Formula; System; Functional; Remark; Electron affinity (EA) based on the bulk conduction band edge, averaged over the top and bottom surfaces [eV]
M-phase (P21/c) ZrO₂ (010) film with 6 layers of metal ions and vacuum on both sides; bare 2×1 slab; r2SCAN+rVV10; "not checked against measurements; the k-mesh can miss a band edge"; 3.94